- VW$_2$ (I4/mmm, #139): optB88-vdW (remark: without LO-TO splitting) top optical phonon 300 cm-1
- Pb4CdS3Se2 (I4mm), +1.5% biaxial strain in the (110) plane: HSE06 hybrid DFT (remark: without LO-TO splitting) top optical phonon 227 cm-1
- AuCaSb (P6$_3$mc, #186), -1.2% uniaxial strain along [1-100]: r2SCAN meta-GGA (remark: without LO-TO splitting) top optical phonon 211 cm-1
- I$_6$PdSe$_2$ (P-1, #2), at 4 GPa: rVV10 (remark: without LO-TO splitting) top optical phonon 226 cm-1
- Cs2Li2PtO4 (C2/m): SevenNet-0 (machine-learned potential) (remark: without LO-TO splitting) top optical phonon 653 cm-1
- ordered In$_{0.25}$Al$_{0.75}$P (I-42m, #121): DFT (PBEsol) (remark: without LO-TO splitting) top optical phonon 443 cm-1
- CoRh4Al5 (P4/m): DFT (PBEsol) (remark: without LO-TO splitting) top optical phonon 392 cm-1
- Mg3HgS4 (Cmmm): HSE06 hybrid DFT (remark: without LO-TO splitting) top optical phonon 321 cm-1
- BaSnN2 (P4/nmm): DFT (PBEsol) (remark: without LO-TO splitting) top optical phonon 631 cm-1
- stibnite S$_3$Sb$_2$, +1% uniaxial strain along [001]: rVV10 (remark: without LO-TO splitting) top optical phonon 314 cm-1
- Nb$_5$Ti (C2/m, #12): r2SCAN meta-GGA (remark: without LO-TO splitting) top optical phonon 207 cm-1
- Hf$_2$N$_3$W (Immm, #71): PET-MAD-S 1.6 (machine-learned potential) (remark: without LO-TO splitting) top optical phonon 514 cm-1
- CoMn$_3$ (Pm-3m, #221): r2SCAN meta-GGA (remark: doubtful; without LO-TO splitting) top optical phonon 229 cm-1
- Ba$_2$LaO$_6$Ru (P-1, #2), at 8 GPa: r2SCAN meta-GGA (remark: not the ground state; without LO-TO splitting) top optical phonon 788 cm-1
- AgGeSb (P6$_3$mc, #186), on the lattice of NaGeSb: r2SCAN meta-GGA (remark: without LO-TO splitting) top optical phonon 182 cm-1
- full-Heusler MnRh$_2$Sb (Fm-3m, #225): HSE06 hybrid DFT (remark: without LO-TO splitting) top optical phonon 212 cm-1
- RbK4AuP2 (R-3m): r2SCAN meta-GGA (remark: without LO-TO splitting) top optical phonon 307 cm-1
- Cs$_2$F$_5$Zn (P4/mmm, #123), +1% biaxial strain in the (001) plane: r2SCAN meta-GGA (remark: without LO-TO splitting) top optical phonon 466 cm-1
- TiRh3 (Pm-3m), -1.5% uniaxial strain along [111]: r2SCAN meta-GGA (remark: without LO-TO splitting) top optical phonon 233 cm-1
- GeHfO$_8$Pb$_2$ (Cmm2, #35), on the lattice of HfSn2GeO8: r2SCAN meta-GGA (remark: without LO-TO splitting) top optical phonon 840 cm-1
- NiAlGe (F-43m), at 8 GPa: r2SCAN meta-GGA (remark: without LO-TO splitting) top optical phonon 324 cm-1
- Co2Si (Fm-3m), -1% biaxial strain in the (001) plane: r2SCAN meta-GGA (remark: without LO-TO splitting) top optical phonon 441 cm-1
- Hg$_3$Mg$_3$Se$_5$Te (P3m1, #156): DFT (PBEsol) (remark: without LO-TO splitting) top optical phonon 305 cm-1
- ordered In$_{0.8}$Ga$_{0.2}$Sb (Imm2, #44): r2SCAN meta-GGA (remark: without LO-TO splitting) top optical phonon 202 cm-1